aqueous-phase deprotonation step [TaF2(OH)3(H2O)] → [TaOF2(OH)2(H2O)]⁻ + H⁺; PBE0-D3(BJ)/SMD//B3LYP-D4 with no outer waters and a literature proton hydration energy (remark: the same calculation in ωB97M-V/SMD missed its lab check; the method's mean absolute error on like measurements is 4.1 log units); pKa at 25 °C 4.3
loss of H⁺ and H2O from [Sn(C2H4O2)(OH)(H2O)2]⁺ to give [Sn(C2H3O2)(OH)(H2O)] in water, ligand, in any protonation state: acetate; ωB97M-V/C-PCM//B3LYP-D4 with no outer waters and a literature proton hydration energy (remark: the same calculation in ωB97M-V/SMD missed its lab check); pKa at 25 °C -3.0
dissociation of aqueous [Pt(C2H3N3)(H2O)3]²⁺ into [Pt(C2H3N3)(OH)(H2O)2]⁺ and H⁺, ligand, in any protonation state: 1,2,4-triazole; ωB97M-V/SMD//B3LYP-D4 with 12 explicit outer waters plus a DLPNO-CCSD(T) correction found without them (remark: the same calculation in ωB97M-V/SMD missed its lab check; the method's mean absolute error on like measurements is 1.9 log units); pKa at 25 °C 1.8
conversion of aqueous [Hg(C2H3N3)(H2O)5]²⁺ to [Hg(C2H3N3)(OH)(H2O)]⁺ and H⁺ accompanied by loss of 3 H2O molecules, ligand, in any protonation state: 1,2,4-triazole; r2SCAN-D4/SMD//B3LYP-D4 with no outer waters and a literature proton hydration energy (remark: the same calculation in ωB97M-V/SMD missed its lab check; the method's mean absolute error on like measurements is 4.0 log units); pKa at 25 °C -5.0